K2CrOF5 [C2/c], neutral He at an interstitial site, 36-atom cell by HSE06 => calculated largest Eg near the Fermi energy 3.958 eV, calculated ε(lowest unoccupied) − ε(highest occupied) 3.958 eV, net spin magnetic moment per cell 4 μ_B, maximum atom-resolved spin moment 1.040 μ_B
Sb2Se2Te [R-3m], As substituting for Sb, 1 in 14 by HSE06 => calculated largest Eg near the Fermi energy 0.952 eV, calculated ε(lowest unoccupied) − ε(highest occupied) 0.952 eV